r²SCAN predicts that a sheet of TaTe2 has a lowest zone-center optical phonon frequency (negative if imaginary) of 109.8 cm⁻¹.

PET-OMAD-S (machine-learned potential) gives YScAlN3 (P3m1) (uniaxial strain ∥ [1-100]: +2.4%, transverse dimensions constant) a lowest zone-center optical phonon frequency (negative if imaginary) of 132.5 cm⁻¹.

SevenNet-l3i5 (machine-learned potential) predicts that GeZrO4 (Pmn21) has a lowest zone-center optical phonon frequency (negative if imaginary) of 101.0 cm⁻¹.

MACE-MPA-0 (machine-learned potential) gives In7P5As2 (R3m) a lowest zone-center optical phonon frequency (negative if imaginary) of 27.31 cm⁻¹.

PBE+D3(BJ) predicts that antifluorite Rb2S (Fm-3m) (under 3 GPa pressure) has a lowest zone-center optical phonon frequency (negative if imaginary) of 100.2 cm⁻¹, an average high-frequency dielectric constant of 3.300, a static refractive index n(0) averaged over directions of 1.817 and an optical anisotropy Δn (n_e − n_o) of 0.000.

SevenNet-0 (machine-learned potential) predicts that a sheet of SnSe2 (+2% biaxial strain in its plane) has a lowest zone-center optical phonon frequency (negative if imaginary) of 108.2 cm⁻¹.

PET-OMat-S (machine-learned potential) predicts that Ge3SSe2 (Immm) has a lowest zone-center optical phonon frequency (negative if imaginary) of -126.4 cm⁻¹.

MACE-MPA-0 (machine-learned potential) predicts that D03 Fe3Ga has a lowest zone-center optical phonon frequency (negative if imaginary) of 194.8 cm⁻¹.

GGA-PBE predicts that wurtzite GaSb (P63mc) has a lowest zone-center optical phonon frequency (negative if imaginary) of 39.06 cm⁻¹.

PBE+D3(BJ) gives trigonal Te (P3121) (biaxial ε_∥ = +0.75%, (11-20) plane) a lowest zone-center optical phonon frequency (negative if imaginary) of 78.97 cm⁻¹.

PET-MAD-S 1.6 (machine-learned potential) gives C11b Hf2Cu (+2.4% strain applied along the [001] axis) a lowest zone-center optical phonon frequency (negative if imaginary) of 123.2 cm⁻¹.

GFN1-xTB (tight binding) predicts that ordered Ge0.25Si0.75 (C2) (biaxial ε_∥ = -1.5%, (001) plane) has a lowest zone-center optical phonon frequency (negative if imaginary) of 68.78 cm⁻¹.

r²SCAN gives In2GaPAs2 (Imm2) (+1.5% biaxial strain in the (100) plane) a lowest zone-center optical phonon frequency (negative if imaginary) of 54.34 cm⁻¹.

SevenNet-0 (machine-learned potential) predicts that MgYAuPb (F-43m) (+2% biaxial strain in the (001) plane) has a lowest zone-center optical phonon frequency (negative if imaginary) of 45.52 cm⁻¹.

rev-vdW-DF2 gives CdSnO2 (P4mm) (under 3 GPa pressure) a lowest zone-center optical phonon frequency (negative if imaginary) of 112.8 cm⁻¹.

GGA-PBE gives LaLuO3 (P3m1) (biaxial ε_∥ = +2.4%, (0001) plane) a lowest zone-center optical phonon frequency (negative if imaginary) of 92.19 cm⁻¹.